Computed values

| crystal | symmetry | system | theory | mean nearest-neighbour distance [Å] | shortest bond length from Si to its first coordination sphere [Å] | longest center-to-vertex distance in the Si coordination polyhedron [Å] |
|---|---|---|---|---|---|---|
| alpha-ZrSi | Pnma | +1.5% biaxial strain in the (010) plane, other dimensions held | PBE | 2.629 | 2.495 | 2.978 |